Simulation summary

At the DFT code (r2SCAN) level, BAs with 35% BP, doped with 10^19.25 cm⁻³ Be, grown at 900 °C with anion share 0.6 shows an acceptor energy level of 0.0556 eV.

According to VASP (PBEsol with hybrid band edges), Cu2O, doped with 10^19.6 cm⁻³ Li, grown at 600 °C with anion share 0.65 has an acceptor energy level of 0.145 eV, a log10 of the solubility limit in cm⁻³ of 20.43 and a thermodynamic supersaturation of -0.144 eV.

At the VASP (PBEsol with hybrid band edges) level, GeO2 doped to 10^16 cm⁻³ with gallium and grown at 900 °C in 10^0 bar of hydrogen with the anion chemical potential a fraction 1 of the way from the anion-poor to the anion-rich limit (remark: hydrogen from H2 or its compound with the anion, whichever gives it the lower chemical potential) shows an acceptor energy level of 0.178 eV.

At the HSE06 with charged-cell correction level, magnesium-doped 4H-SiC with a doping concentration of 10^19.3 cm⁻³, grown at 1950 °C, an anion share of 1 and a hydrogen pressure of 10^−1 bar (remark: hydrogen from H2 or its compound with the anion, whichever gives it the lower chemical potential) shows an acceptor energy level of 0.396 eV.

At the HSE (33% exact exchange) with PBEsol spin-orbit shift level, CuI, doped with 10^16 cm⁻³ Zn, grown at 350 °C with anion share 0.7 shows an acceptor energy level of 0.150 eV.

At the HSE06 with charged-cell correction level, 4H-SiC, doped with 10^17.8 cm⁻³ Al, grown at 1600 °C with anion share 1 and 10^−1 bar of hydrogen, annealed at 1200 °C (remark: hydrogen from H2 or its compound with the anion, whichever gives it the lower chemical potential) shows an acceptor energy level of 0.213 eV.

At the HSE06 with PBEsol spin-orbit shift level, MoS2 containing 10^19.5 Nb atoms/cm³, grown at 1100 °C and anion richness 0.85 (0 = anion-poor, 1 = anion-rich) shows an acceptor energy level of 0.167 eV.

At the DFT code (r2SCAN) level, 400 °C-annealed ZnTe with a CdTe content of 10% and phosphorus doping of 10^17.05 cm⁻³ (growth conditions: 900 °C, anion share 0.4, 10^0 bar hydrogen) shows an acceptor energy level of 0.0452 eV and a thermodynamic supersaturation of -1.15 eV.